DFT results

Compound; Space group; Theory; Elastic modulus c11 [GPa]; Elastic modulus c12 [GPa]; Elastic modulus c13 [GPa]; Elastic modulus c22 [GPa]; Elastic modulus c23 [GPa]; Elastic modulus c33 [GPa]
SrNiSb; #12; r2SCAN+rVV10; 76.5; 30.9; 34.3; 133; 33.0; 67.5